[r2SCAN] ZrV2C2 (Immm): N(E) within ~0.2 eV of EF = 0.368 states/eV per atom
[PBEsol] Ir3Co4 (Immm): N(E) within ~0.2 eV of EF = 1.302 states/eV per atom, near-EF spin polarization = -7.79 %, largest on-site spin moment = 1.108 μ_B
[v2-sregTM] Nb3CoNi2Si3 (P3m1) (remark: doubtful: the average over energy may be far from the value at the Fermi level itself, and can even change the other way): N(E) within ~0.2 eV of EF = 0.515 states/eV per atom
[r2SCAN] TiNiCo2 (P4/mmm), on the lattice of TiRhCo2 (remark: doubtful): N(E) within ~0.2 eV of EF = 0.551 states/eV per atom, average electron speed at the Fermi level = 3.021 10⁵ m/s, near-EF spin polarization = -86.31 %, polycrystalline shear modulus in the Voigt-Reuss-Hill approximation = 84.50 GPa, Hill-averaged Young's modulus = 213.1 GPa, c11 = 242.2 GPa